DFT results

Q: What does DD-PBE0 on HSE06 geometries give for a N-on-Ga antisite defect in wurtzite GaN (charge -2, spin 1, about C1 symmetry, nucleus: Ga with 4 N at 1.91 to 1.93 Å, 2.69 Å from the atom with the most spin) (remark: the state is in doubt; the ground state is unsure; the isotropic part lacks core polarization)?
A: The isotropic hf interaction constant a of ⁶⁹Ga is 151 MHz and the Ga-69 dipolar hyperfine constant A_dip (A∥ = A_iso + 2A_dip) is 11.9 MHz.

Task: estimate the PBEsol on HSE06 geometries result for C on O's site next to Sn on Ga's site in beta-Ga2O3 in C2/m (charge 0, spin 1/2, on the Ga site with 6 O at a mean 2.00 Å and the O site with 3 Ga at a mean 1.87 Å, about Cs symmetry, nucleus: Ga with 6 O at 1.95 to 2.11 Å, 3.36 Å from the atom with the most spin) (remark: this charge is never the stable one; the isotropic part lacks core polarization).
Answer: isotropic hf interaction constant a of ⁶⁹Ga -8.06 MHz and Ga-69 dipolar hyperfine constant A_dip (A∥ = A_iso + 2A_dip) 0.39 MHz